compound  symmetry  method  calculated bandgap [eV]
K2MgPu3O12  P-1  hybrid DFT (HSE06)  2.5
C4H10ClF2N  P2_1/c  hybrid DFT (HSE06)  7.2